{"compound": "amorphous indium gallium zinc oxide with an atomic ratio of In:Ga:Zn = 2:3:1", "system": "O atom (bonded to 2 In and 1 Ga; 3.46 Å from the defect) at interstitial H (charge +1; as a hydroxyl; nearest metals Zn at 2.5 Å, Ga at 2.6 Å, In at 2.6 Å, In at 2.7 Å and In at 2.7 Å)", "method": "HSE06 on r2SCAN geometries", "remark": "such values missed their lab check; a learned potential made the glass", "¹⁷O quadrupole coupling C_Q (eQV_zz/h) [MHz]": 6.65}
{"compound": "amorphous In-Ga-Zn oxide (In:Ga:Zn = 1:2:1)", "system": "O atom (bonded to 3 In and 1 Zn; 3.23 Å from the defect) at interstitial H (charge +1; as a hydroxyl; nearest metals Ga at 2.5 Å, In at 2.7 Å, In at 3.0 Å, Zn at 3.0 Å and Ga at 3.1 Å)", "method": "r2SCAN", "remark": "such values missed their lab check; a learned potential made the glass; the sign means little, as η is near 1", "¹⁷O quadrupole coupling C_Q (eQV_zz/h) [MHz]": -1.68, "asymmetry ηQ of the quadrupole coupling tensor": 0.95}
{"compound": "amorphous indium gallium zinc oxide with an atomic ratio of In:Ga:Zn = 2:1:3", "system": "O atom (bonded to 2 In and 2 Zn; 3.14 Å from the defect) at an O vacancy holding one H (charge +1; as H on metal; the missing O was bonded to 1 Ga and 3 Zn; nearest metals Zn at 1.8 Å, Zn at 2.0 Å, Zn at 2.3 Å, Ga at 2.9 Å and Zn at 3.4 Å)", "method": "HSE06 on r2SCAN geometries", "remark": "such values missed their lab check; a learned potential made the glass", "¹⁷O quadrupole coupling C_Q (eQV_zz/h) [MHz]": 1.66}
{"compound": "amorphous GaZnO_x (Ga/Zn = 2/1)", "system": "O atom (of a hydroxyl; neighbours Zn at 1.91 Å (which has 4 O), Ga at 2.03 Å (5 O); H at 0.974 Å; 0.97 Å from the defect) at interstitial H (charge +1; as a hydroxyl; nearest metals Zn at 2.4 Å, Zn at 2.5 Å, Ga at 2.6 Å, Zn at 2.7 Å and Ga at 3.0 Å)", "method": "r2SCAN", "remark": "such values missed their lab check; a learned potential made the glass; includes a lasting rearrangement of the glass; the sign means little, as η is near 1", "¹⁷O quadrupole coupling C_Q (eQV_zz/h) [MHz]": 5.95, "asymmetry ηQ of the quadrupole coupling tensor": 0.80}
{"compound": "amorphous GaZnO_x (Ga/Zn = 5/1)", "system": "O atom (bonded to 2 Ga and 1 Zn; 3.73 Å from the defect) at interstitial H (charge +1; as a hydroxyl; nearest metals Ga at 2.4 Å, Ga at 2.5 Å, Ga at 2.5 Å, Zn at 3.0 Å and Ga at 3.1 Å)", "method": "HSE06 on r2SCAN geometries", "remark": "such values missed their lab check; a learned potential made the glass", "¹⁷O quadrupole coupling C_Q (eQV_zz/h) [MHz]": 6.00}
{"compound": "amorphous GaZnO_x (Ga/Zn = 1/1)", "system": "O atom (bonded to 2 Ga and 1 Zn; 2.92 Å from the defect) at an O vacancy holding one H (charge +1; as H on metal; the missing O was bonded to 2 Ga and 1 Zn; nearest metals Ga at 1.8 Å, Zn at 2.0 Å, Ga at 2.8 Å, Ga at 3.5 Å and Ga at 3.6 Å)", "method": "HSE06 on r2SCAN geometries", "remark": "such values missed their lab check; a learned potential made the glass", "¹⁷O quadrupole coupling C_Q (eQV_zz/h) [MHz]": 5.93}
{"compound": "amorphous In-Ga-Zn oxide (In:Ga:Zn = 4:1:1)", "system": "O atom (bonded to 3 In and 1 Zn; 2.77 Å from the defect) at an O vacancy (charge +2; the missing O was bonded to 2 In, 1 Ga and 1 Zn; nearest metals Zn at 2.2 Å, Ga at 2.3 Å, In at 2.5 Å, In at 2.5 Å and Ga at 3.2 Å)", "method": "LAK on r2SCAN geometries", "remark": "such values missed their lab check; a learned potential made the glass; includes a lasting rearrangement of the glass", "¹⁷O quadrupole coupling C_Q (eQV_zz/h) [MHz]": 3.33}
{"compound": "amorphous InGaO_x (In/Ga = 1/5)", "system": "O atom (bonded to 2 In and 2 Ga; 2.66 Å from the defect) at an O vacancy holding one H (charge +1; as H on metal; the missing O was bonded to 1 In and 2 Ga; nearest metals Ga at 2.0 Å, In at 2.1 Å, Ga at 3.0 Å, Ga at 3.1 Å and Ga at 3.6 Å)", "method": "r2SCAN", "remark": "such values missed their lab check; a learned potential made the glass", "¹⁷O quadrupole coupling C_Q (eQV_zz/h) [MHz]": -4.71, "asymmetry ηQ of the quadrupole coupling tensor": 0.36}
{"compound": "amorphous In-Ga oxide (In:Ga = 1:2)", "system": "O atom (bonded to 1 In and 2 Ga; 3.64 Å from the defect) at an O vacancy (charge 0; the missing O was bonded to 2 In and 2 Ga; nearest metals In at 1.8 Å, Ga at 2.1 Å, Ga at 2.1 Å, In at 2.6 Å and Ga at 3.3 Å)", "method": "r2SCAN", "remark": "such values missed their lab check; a learned potential made the glass", "¹⁷O quadrupole coupling C_Q (eQV_zz/h) [MHz]": 6.85, "asymmetry ηQ of the quadrupole coupling tensor": 0.22}
{"compound": "amorphous InGaO_x (In/Ga = 2/1)", "system": "O atom (bonded to 3 In and 1 Ga; 3.23 Å from the defect) at an O vacancy (charge 0; the missing O was bonded to 2 In and 2 Ga; nearest metals Ga at 1.6 Å, In at 2.1 Å, Ga at 2.2 Å, In at 2.4 Å and Ga at 3.4 Å)", "method": "HSE06 on r2SCAN geometries", "remark": "such values missed their lab check; a learned potential made the glass; the structure isn't a minimum in HSE06", "¹⁷O quadrupole coupling C_Q (eQV_zz/h) [MHz]": 3.32}
{"compound": "amorphous GaZnO_x (Ga/Zn = 1/5)", "system": "O atom (bonded to 1 Ga and 2 Zn at 1.82 to 1.97 Å) (the higher in coupling of 2 such), quenched sample no. 4, free of defects", "method": "r2SCAN", "remark": "such values missed their lab check; a learned potential made the glass", "¹⁷O quadrupole coupling C_Q (eQV_zz/h) [MHz]": 5.66, "asymmetry ηQ of the quadrupole coupling tensor": 0.11}
{"compound": "amorphous indium gallium zinc oxide with an atomic ratio of In:Ga:Zn = 3:2:1", "system": "O atom (bonded to 3 In and 1 Zn; 3.71 Å from the defect) at interstitial H (charge -1; as a hydroxyl; nearest metals In at 2.6 Å, Ga at 2.6 Å, In at 2.6 Å, In at 2.6 Å and Ga at 2.9 Å)", "method": "HSE06 on r2SCAN geometries", "remark": "such values missed their lab check; a learned potential made the glass; it may ionize in a larger cell; metals trap two of the electrons, and in HSE06 such forms are almost never as stable as charge +1", "¹⁷O quadrupole coupling C_Q (eQV_zz/h) [MHz]": -1.28}